1. RbSnInBr2Cl4 (space group C2): HISS (remark: doubtful: the cell and its end members may not have kept one structure) RbSnInCl6–RbSnInBr6 mixing energy (P312 endmembers as reference) -0.183 meV atom⁻¹